First-principles data

Q: What does r2SCAN+rVV10 give for La5SbSe4 in I4/mmm?
A: The average QTAIM atomic volume of La is 23.8 Å³, the average QTAIM atomic volume of Sb is 40.2 Å³ and the average QTAIM atomic volume of Se is 33.9 Å³.

Q: What does r²SCAN give for La3Ni2Sn7 in Cmmm?
A: The average QTAIM atomic volume of La is 23.7 Å³, the average QTAIM atomic volume of Ni is 16.8 Å³ and the average QTAIM atomic volume of Sn is 27.8 Å³.

Q: What does r²SCAN give for Ti2TaZn2 in I4/mmm?
A: The average QTAIM atomic volume of Ti is 12.5 Å³, the average QTAIM atomic volume of Ta is 22.8 Å³ and the average QTAIM atomic volume of Zn is 16.3 Å³.

Task: estimate the r²SCAN result for BaCo12B6 in R-3m.
Answer: average QTAIM atomic volume of Ba 20.8 Å³, average QTAIM atomic volume of Co 10.4 Å³ and average QTAIM atomic volume of B 8.1 Å³

Task: estimate the r²SCAN result for La12Ni6In in Im-3.
Answer: average QTAIM atomic volume of La 28.7 Å³, average QTAIM atomic volume of Ni 23.0 Å³ and average QTAIM atomic volume of In 45.7 Å³

Task: estimate the r²SCAN result for Ca3Cu2Ga2 in Pbcm.
Answer: average QTAIM atomic volume of Ca 15.4 Å³, average QTAIM atomic volume of Cu 22.7 Å³ and average QTAIM atomic volume of Ga 31.1 Å³

Q: What does r²SCAN give for Sr10Si6F in I-42m?
A: The average QTAIM atomic volume of Sr is 22.3 Å³, the average QTAIM atomic volume of Si is 45.4 Å³ and the average QTAIM atomic volume of F is 15.9 Å³.

Task: estimate the r²SCAN result for Eu2Si5N8 in Pmn21.
Answer: average QTAIM atomic volume of Eu 19.1 Å³, average QTAIM atomic volume of Si 3.2 Å³ and average QTAIM atomic volume of N 15.9 Å³

Q: What does r²SCAN give for Zr6IrGe2 in P-62m?
A: The average QTAIM atomic volume of Zr is 17.0 Å³, the average QTAIM atomic volume of Ir is 28.0 Å³ and the average QTAIM atomic volume of Ge is 26.0 Å³.

Task: estimate the r2SCAN+U result for YbCu3Fe4O12 in Im-3.
Answer: average QTAIM atomic volume of Yb 12.1 Å³, average QTAIM atomic volume of Cu 9.1 Å³, average QTAIM atomic volume of Fe 7.2 Å³ and average QTAIM atomic volume of O 10.9 Å³

Task: estimate the r²SCAN result for Ce2ZrS5 in Pnma.
Answer: average QTAIM atomic volume of Ce 19.3 Å³, average QTAIM atomic volume of Zr 12.6 Å³ and average QTAIM atomic volume of S 24.6 Å³

Q: What does r2SCAN+rVV10 give for Ca4CdSe5 in R-3m?
A: The average QTAIM atomic volume of Ca is 13.7 Å³, the average QTAIM atomic volume of Cd is 18.0 Å³ and the average QTAIM atomic volume of Se is 35.7 Å³.

Task: estimate the r²SCAN result for V12MoGe3 in Pmmm.
Answer: average QTAIM atomic volume of V 11.7 Å³, average QTAIM atomic volume of Mo 19.7 Å³ and average QTAIM atomic volume of Ge 18.4 Å³

Q: What does r2SCAN+rVV10 give for SrRhBi3 in Pmn21?
A: The average QTAIM atomic volume of Sr is 20.5 Å³, the average QTAIM atomic volume of Rh is 22.9 Å³ and the average QTAIM atomic volume of Bi is 33.2 Å³.

Q: What does r²SCAN give for Pd6Ga2As in P-62m?
A: The average QTAIM atomic volume of Pd is 16.3 Å³, the average QTAIM atomic volume of Ga is 12.0 Å³ and the average QTAIM atomic volume of As is 13.5 Å³.

Task: estimate the r²SCAN result for LaPdPt4 in F-43m.
Answer: average QTAIM atomic volume of La 18.3 Å³, average QTAIM atomic volume of Pd 18.3 Å³ and average QTAIM atomic volume of Pt 18.2 Å³

Q: What does r²SCAN give for La2PdAu3In4 in P-4m2?
A: The average QTAIM atomic volume of La is 24.4 Å³, the average QTAIM atomic volume of Pd is 22.9 Å³, the average QTAIM atomic volume of Au is 27.7 Å³ and the average QTAIM atomic volume of In is 21.0 Å³.

Q: What does r²SCAN give for Ba7PtAu3 in Cm?
A: The average QTAIM atomic volume of Ba is 37.0 Å³, the average QTAIM atomic volume of Pt is 44.3 Å³ and the average QTAIM atomic volume of Au is 49.1 Å³.

Q: What does r²SCAN give for ScRh6Ge4 in P-6m2?
A: The average QTAIM atomic volume of Sc is 11.7 Å³, the average QTAIM atomic volume of Rh is 16.8 Å³ and the average QTAIM atomic volume of Ge is 13.3 Å³.

Q: What does r²SCAN give for La2IrAl8 in P4/mmm?
A: The average QTAIM atomic volume of La is 21.9 Å³, the average QTAIM atomic volume of Ir is 41.9 Å³ and the average QTAIM atomic volume of Al is 17.1 Å³.

Q: What does r2SCAN+rVV10 give for BaCuSb2Te4 in Cmcm?
A: The average QTAIM atomic volume of Ba is 29.2 Å³, the average QTAIM atomic volume of Cu is 16.5 Å³, the average QTAIM atomic volume of Sb is 26.5 Å³ and the average QTAIM atomic volume of Te is 38.3 Å³.

Q: What does r²SCAN give for Ca10(AsO4)6Se in P-3?
A: The average QTAIM atomic volume of Ca is 12.4 Å³, the average QTAIM atomic volume of As is 7.5 Å³, the average QTAIM atomic volume of O is 15.2 Å³ and the average QTAIM atomic volume of Se is 40.3 Å³.

Q: What does r2SCAN+rVV10 give for CaCdCl4 in P2/m?
A: The average QTAIM atomic volume of Ca is 13.0 Å³, the average QTAIM atomic volume of Cd is 16.1 Å³ and the average QTAIM atomic volume of Cl is 31.6 Å³.

Task: estimate the r²SCAN result for Sr2MgPt2 in Immm.
Answer: average QTAIM atomic volume of Sr 20.0 Å³, average QTAIM atomic volume of Mg 10.2 Å³ and average QTAIM atomic volume of Pt 36.6 Å³

Q: What does r²SCAN give for Mg2PdCu2 in R-3m?
A: The average QTAIM atomic volume of Mg is 5.7 Å³, the average QTAIM atomic volume of Pd is 25.6 Å³ and the average QTAIM atomic volume of Cu is 18.2 Å³.

Q: What does r²SCAN give for Ca2NiPd3Sn4 in P-4m2?
A: The average QTAIM atomic volume of Ca is 15.1 Å³, the average QTAIM atomic volume of Ni is 17.9 Å³, the average QTAIM atomic volume of Pd is 24.4 Å³ and the average QTAIM atomic volume of Sn is 24.1 Å³.

Q: What does r²SCAN give for Ba2Cu2In in Cmmm?
A: The average QTAIM atomic volume of Ba is 29.2 Å³, the average QTAIM atomic volume of Cu is 24.2 Å³ and the average QTAIM atomic volume of In is 42.0 Å³.

Task: estimate the r²SCAN result for Sr2Zn2In3 in Cmcm.
Answer: average QTAIM atomic volume of Sr 21.0 Å³, average QTAIM atomic volume of Zn 23.1 Å³ and average QTAIM atomic volume of In 34.0 Å³

Task: estimate the r2SCAN+rVV10 result for K2CdSb2 in C2/m.
Answer: average QTAIM atomic volume of K 22.6 Å³, average QTAIM atomic volume of Cd 27.8 Å³ and average QTAIM atomic volume of Sb 45.7 Å³

Q: What does r²SCAN give for RbZn(SO4)Cl in P21/c?
A: The average QTAIM atomic volume of Rb is 27.4 Å³, the average QTAIM atomic volume of Zn is 11.4 Å³, the average QTAIM atomic volume of S is 3.5 Å³, the average QTAIM atomic volume of Cl is 36.1 Å³ and the average QTAIM atomic volume of O is 16.8 Å³.

Q: What does r²SCAN give for TiNbPd4 in Pmmm?
A: The average QTAIM atomic volume of Ti is 10.0 Å³, the average QTAIM atomic volume of Nb is 13.3 Å³ and the average QTAIM atomic volume of Pd is 17.2 Å³.

Task: estimate the r²SCAN result for ScCoRuGe in F-43m.
Answer: average QTAIM atomic volume of Sc 9.2 Å³, average QTAIM atomic volume of Co 13.3 Å³, average QTAIM atomic volume of Ru 17.7 Å³ and average QTAIM atomic volume of Ge 14.7 Å³